DFT results

Ba2AuN [R3m], (11-20) surface, 7.9 Å film by BEEF-vdW (remark: doubtful: it includes the strain energy of another functional's geometry) -> surface energy σ 0.32 J/m²